First-principles data

CsTlGa2Cl8 in R-3 by r²SCAN+rVV10 -> average Bader charge of Cs 0.89 e, average Bader charge of Tl 0.80 e, average Bader charge of Ga 1.65 e, average Bader charge of Cl -0.62 e
LiNb(PO4)2 in C2/m by r2SCAN -> average Bader charge of Li 0.93 e, average Bader charge of Nb 3.03 e, average Bader charge of P 3.91 e, average Bader charge of O -1.47 e
Sr3Pt7Au2 in R-3m by r2SCAN -> average Bader charge of Sr 1.43 e, average Bader charge of Pt -0.53 e, average Bader charge of Au -0.28 e
Hf3AuC2 in P63/mmc by r2SCAN -> average Bader charge of Hf 1.90 e, average Bader charge of Au -1.37 e, average Bader charge of C -2.17 e
La2Co2Te in P6_3/mmc by r2SCAN -> average Bader charge of La 1.49 e, average Bader charge of Co -0.86 e, average Bader charge of Te -1.25 e
Ac3FeO6 in Cmc2_1 by r²SCAN+U -> average Bader charge of Fe 1.72 e, average Bader charge of Ac 2.26 e, average Bader charge of O -1.42 e
Cu2Au3Ga in Cmmm by r2SCAN -> average Bader charge of Cu 0.37 e, average Bader charge of Au -0.49 e, average Bader charge of Ga 0.73 e
enstatite (MgSiO3) by r2SCAN -> average Bader charge of Mg 1.77 e, average Bader charge of Si 3.32 e, average Bader charge of O -1.70 e
CuAs7PS7Br in P2_1/c by r²SCAN+rVV10 -> average Bader charge of Cu 0.49 e, average Bader charge of As 0.48 e, average Bader charge of P 0.96 e, average Bader charge of S -0.61 e, average Bader charge of Br -0.58 e
Y5Si3H in P6_3/mcm by r2SCAN -> average Bader charge of Y 1.52 e, average Bader charge of Si -2.28 e, average Bader charge of H -0.77 e
ordered Sr0.5Ca0.5CdO2 in Cmmm by r2SCAN -> average Bader charge of Sr 1.54 e, average Bader charge of Ca 1.55 e, average Bader charge of Cd 1.18 e, average Bader charge of O -1.36 e
ordered FeAs0.5P1.5 in Pm by r2SCAN -> average Bader charge of Fe 0.35 e, average Bader charge of As -0.06 e, average Bader charge of P -0.21 e
K2MgPt2O6 in C2/m by r2SCAN -> average Bader charge of K 0.85 e, average Bader charge of Mg 1.75 e, average Bader charge of Pt 1.52 e, average Bader charge of O -1.08 e
Ca2Ni4RuGe3 in P-4m2 by r2SCAN -> average Bader charge of Ca 1.39 e, average Bader charge of Ni -0.37 e, average Bader charge of Ru -0.34 e, average Bader charge of Ge -0.32 e
La4Mg3Fe in P4/mmm by r2SCAN -> average Bader charge of La 0.73 e, average Bader charge of Mg -0.53 e, average Bader charge of Fe -1.35 e
Fr2NaEuBr6 in Fm-3m by r²SCAN+rVV10 -> average Bader charge of Fr 0.87 e, average Bader charge of Na 0.87 e, average Bader charge of Eu 1.86 e, average Bader charge of Br -0.75 e
Ba4SnSbO in Cmcm by r²SCAN+rVV10 -> average Bader charge of Ba 1.27 e, average Bader charge of Sn -1.73 e, average Bader charge of Sb -1.89 e, average Bader charge of O -1.48 e
YAlWO6 in P-31c by r2SCAN -> average Bader charge of Y 2.36 e, average Bader charge of Al 2.60 e, average Bader charge of W 3.17 e, average Bader charge of O -1.35 e
CuMoF6 in P-1 by r²SCAN+U -> average Bader charge of Cu 1.45 e, average Bader charge of Mo 2.67 e, average Bader charge of F -0.69 e
Sr2CoHfO6 in Fm-3m by r²SCAN+U -> average Bader charge of Sr 1.63 e, average Bader charge of Co 1.75 e, average Bader charge of Hf 2.62 e, average Bader charge of O -1.27 e
CrSbO2F6 in P-1 by r²SCAN+U+rVV10 -> average Bader charge of Cr 2.31 e, average Bader charge of Sb 3.31 e, average Bader charge of O -0.93 e, average Bader charge of F -0.63 e
Cs2Ca(CO3)2 in R-3m by r2SCAN -> average Bader charge of Cs 0.87 e, average Bader charge of Ca 1.67 e, average Bader charge of C 2.34 e, average Bader charge of O -1.35 e
RbUO2(AsO4) in C2/c by r2SCAN -> average Bader charge of Rb 0.90 e, average Bader charge of U 3.10 e, average Bader charge of As 2.88 e, average Bader charge of O -1.15 e
SrTiIrO6 in P312 by r2SCAN -> average Bader charge of Sr 1.71 e, average Bader charge of Ti 2.34 e, average Bader charge of Ir 2.30 e, average Bader charge of O -1.06 e
Sr2AgSbO6 in P2_1/c by r2SCAN -> average Bader charge of Ag 1.16 e, average Bader charge of Sr 1.63 e, average Bader charge of Sb 3.01 e, average Bader charge of O -1.24 e
YIrSi3 in I4mm by r2SCAN -> average Bader charge of Y 1.78 e, average Bader charge of Ir -2.73 e, average Bader charge of Si 0.32 e
C10H10N2 in P2_1 by r²SCAN+rVV10 -> average Bader charge of C 0.20 e, average Bader charge of H 0.05 e, average Bader charge of N -1.27 e
Ir3Ge4 in C2/m by r2SCAN -> average Bader charge of Ir -0.75 e, average Bader charge of Ge 0.57 e
NiPdS2 in P-4m2 by r2SCAN -> average Bader charge of Ni 0.58 e, average Bader charge of Pd 0.40 e, average Bader charge of S -0.49 e
Y4RuSe3 in Cmmm by r2SCAN -> average Bader charge of Y 1.70 e, average Bader charge of Ru -2.32 e, average Bader charge of Se -1.50 e
Sr2Zn4AlSi3 in P-4m2 by r2SCAN -> average Bader charge of Sr 1.36 e, average Bader charge of Zn -0.24 e, average Bader charge of Al 0.72 e, average Bader charge of Si -0.83 e
K2TlPbCl6 in P2_1/c by r²SCAN+rVV10 -> average Bader charge of K 0.87 e, average Bader charge of Tl 1.01 e, average Bader charge of Pb 1.33 e, average Bader charge of Cl -0.68 e